DFT results

SiO2/Si0.75Ge0.25(001) stack with the Si0.75Ge0.25 coherently strained to silicon, Si dangling bond (backed by two Si and one Ge, a centre of the Pb family) (charge 0; spin moment 1 μB; 0.9 Å into the Si0.75Ge0.25 from the interface; nearest its centre are Si at 0.0 Å, Si at 2.3 Å and Si at 2.3 Å) in a stack
functional: PBEsol on HSE06 geometries
remark: atoms' shifts narrowly missed their lab check; one small model of the interface; the alloy is an ordered stand-in
initial-state Si 2p binding-energy shift caused by the defect (one atom 0.0 Å from the defect's centre): 0.08 eV
initial-state Si 2p binding-energy shift caused by the defect (mean over 2 atoms 2.3 Å from the defect's centre): 0.01 eV
initial-state Ge 2p binding-energy shift caused by the defect (one atom 2.4 Å from the defect's centre): -0.02 eV
initial-state O 1s binding-energy shift caused by the defect (one atom 3.1 Å from the defect's centre): -0.02 eV
initial-state O 1s binding-energy shift caused by the defect (one atom 3.5 Å from the defect's centre): 0.00 eV
initial-state O 1s binding-energy shift caused by the defect (one atom 3.6 Å from the defect's centre): 0.01 eV

amorphous SiO2 with an amorphous Hf0.5Zr0.5O2 overlayer, interstitial H (charge +1; 2.0 Å into the amorphous SiO2 from the interface; nearest its centre are H at 0.0 Å, O at 1.0 Å and Si at 2.3 Å) in a stack
functional: PBEsol on HSE06 geometries
remark: atoms' shifts narrowly missed their lab check; one small model of the interface
initial-state Si 2p binding-energy shift caused by the defect (one atom 3.4 Å from the defect's centre, the higher in value of 2 sorts there): 0.38 eV
initial-state O 1s binding-energy shift caused by the defect (one atom 3.5 Å from the defect's centre): 0.31 eV
initial-state O 1s binding-energy shift caused by the defect (one atom 3.6 Å from the defect's centre): 0.26 eV

SiO2 on Si(110), interstitial H (charge -1; 2.6 Å into the Si from the interface; nearest its centre are H at 0.0 Å, Si at 1.7 Å and Si at 2.4 Å) in a stack
functional: PBEsol on HSE06 geometries
remark: atoms' shifts narrowly missed their lab check; one small model of the interface
initial-state Si 2p binding-energy shift caused by the defect (one atom 1.7 Å from the defect's centre): -0.86 eV
initial-state Si 2p binding-energy shift caused by the defect (one atom 2.4 Å from the defect's centre, the lower in value of 2 sorts there): -0.45 eV
initial-state Si 2p binding-energy shift caused by the defect (one atom 2.4 Å from the defect's centre, the higher in value of 2 sorts there): -0.39 eV
initial-state Si 2p binding-energy shift caused by the defect (one atom 2.5 Å from the defect's centre): -0.56 eV
initial-state Si 2p binding-energy shift caused by the defect (mean over 2 atoms 2.6 Å from the defect's centre, the lower in value of 2 sorts there): -0.57 eV
initial-state Si 2p binding-energy shift caused by the defect (one atom 2.6 Å from the defect's centre, the higher in value of 2 sorts there): -0.43 eV

amorphous SiO2 film with Mo(110) top and bottom electrodes and 1.8 × 10¹⁴ cm⁻² of extra oxygen, N on O's site (1.5 Å outside the electrode's outer plane; nearest its centre are N at 0.0 Å, Si at 1.7 Å and Mo at 2.1 Å) in a stack
functional: PBEsol on r²SCAN geometries
remark: atoms' shifts narrowly missed their lab check; one small model of the interface; the stack has a lower, rebuilt form
initial-state Si 2p binding-energy shift caused by the defect (one atom 1.7 Å from the defect's centre): -0.04 eV
initial-state Mo 3d binding-energy shift caused by the defect (one atom 2.1 Å from the defect's centre, the 3rd highest in value of 3 sorts there): -0.21 eV
initial-state Mo 3d binding-energy shift caused by the defect (one atom 2.1 Å from the defect's centre, the 2nd highest in value of 3 sorts there): 0.04 eV
initial-state Mo 3d binding-energy shift caused by the defect (one atom 2.1 Å from the defect's centre, the highest in value of 3 sorts there): 0.33 eV
initial-state O 1s binding-energy shift caused by the defect (one atom 2.8 Å from the defect's centre, the lower in value of 2 sorts there): -0.17 eV
initial-state O 1s binding-energy shift caused by the defect (one atom 2.8 Å from the defect's centre, the higher in value of 2 sorts there): -0.03 eV

Si3N4/Si(111), N vacancy (charge +1; 1.2 Å into the amorphous Si3N4 from the interface; nearest its centre are Si at 1.6 Å, Si at 1.7 Å and N at 2.6 Å) in a stack
functional: PBEsol on HSE06 geometries
remark: atoms' shifts narrowly missed their lab check; one small model of the interface; atoms move off their sites
initial-state Si 2p binding-energy shift caused by the defect (one atom 3.1 Å from the defect's centre): 0.61 eV
initial-state N 1s binding-energy shift caused by the defect (one atom 3.1 Å from the defect's centre): 0.64 eV
initial-state N 1s binding-energy shift caused by the defect (one atom 3.3 Å from the defect's centre): 0.45 eV
initial-state Si 2p binding-energy shift caused by the defect (one atom 3.3 Å from the defect's centre): 0.74 eV
initial-state Si 2p binding-energy shift caused by the defect (one atom 3.4 Å from the defect's centre): 0.35 eV
initial-state N 1s binding-energy shift caused by the defect (mean over 2 atoms 3.5 Å from the defect's centre): 0.22 eV

SiO2 on the polar planes of SiC (4H polytype), interstitial C (charge -2; 6.6 Å into the 4H-SiC from the interface at the Si face (0001) of 4H-SiC; nearest its centre are C at 0.0 Å, C at 1.5 Å and Si at 1.8 Å) in a stack
functional: PBEsol on HSE06 geometries
remark: atoms' shifts narrowly missed their lab check; one small model of the interface
initial-state Si 2p binding-energy shift caused by the defect (one atom 3.0 Å from the defect's centre): -1.11 eV
initial-state C 1s binding-energy shift caused by the defect (one atom 3.1 Å from the defect's centre, the 3rd highest in value of 3 sorts there): -0.68 eV
initial-state C 1s binding-energy shift caused by the defect (one atom 3.1 Å from the defect's centre, the 2nd highest in value of 3 sorts there): -0.61 eV
initial-state C 1s binding-energy shift caused by the defect (mean over 2 atoms 3.1 Å from the defect's centre, the highest in value of 3 sorts there): -0.52 eV
initial-state Si 2p binding-energy shift caused by the defect (mean over 2 atoms 3.1 Å from the defect's centre): -0.57 eV
initial-state C 1s binding-energy shift caused by the defect (one atom 3.2 Å from the defect's centre): -1.02 eV

HfO2/Si(001), Si dangling bond (backed by three Si) with added O (charge -1; 0.1 Å into the amorphous HfO2 from the interface; nearest its centre are O at 0.8 Å, Si at 0.8 Å and Si at 2.5 Å) in a stack
functional: PBEsol on HSE06 geometries
remark: atoms' shifts narrowly missed their lab check; one small model of the interface
initial-state Si 2p binding-energy shift caused by the defect (one atom 0.8 Å from the defect's centre): 0.25 eV
initial-state Si 2p binding-energy shift caused by the defect (one atom 2.5 Å from the defect's centre): -0.34 eV
initial-state Si 2p binding-energy shift caused by the defect (one atom 2.8 Å from the defect's centre): -0.22 eV
initial-state Hf 4f binding-energy shift caused by the defect (one atom 2.9 Å from the defect's centre): -0.11 eV
initial-state O 1s binding-energy shift caused by the defect (one atom 2.9 Å from the defect's centre): -0.30 eV
initial-state Si 2p binding-energy shift caused by the defect (one atom 3.1 Å from the defect's centre): 0.03 eV